[r²SCAN] LiYSe2 (lithium yttrium selenide) (R-3m, #166): modulus of rigidity = 27 GPa, E-modulus = 67 GPa
[r2SCAN+U] AgBaFeIrO6 (R3, #146): maximum atomic magnetic moment μ_max = 3.93 μB, magnetization = 0.00 T, energy by which FM order is favored over the best competing order = -59 meV per magnetic atom
[r2SCAN+D4] BrH2IO2 (P1, #1): mean atomic volume = 21 Å^3/atom
[r²SCAN] YbNi2H7 (ytterbium nickel hydride) (P6/mmm, #191): net spin moment = 0.0 Bohr magnetons per atom
[r2SCAN+U] Ba5Co5O14 (barium cobalt oxide) (C2, #5) (remark: the magnetic order is undecided): maximum atomic magnetic moment μ_max = 2.89 μB, magnetization = 0.32 T, energy by which FM order is favored over the best competing order = 0.0 meV per magnetic atom
[r2SCAN+D4] tungsten sulfoselenide (R3m, #160): mean atomic volume = 19 Å^3/atom
[r²SCAN] Ca2BC2N2(CN) (R3m): theoretical VBM–CBM gap = 1.2 eV
[a study of an altermagnet's splitting in HSE06 (with r2SCAN's k-mesh correction)] Ca5V4O9 (calcium vanadium oxide) (I4/mmm, #139) (remark: from a coarse k-mesh): average altermagnetic splitting ⟨ΔE⟩ from HSE06 = 0.013 eV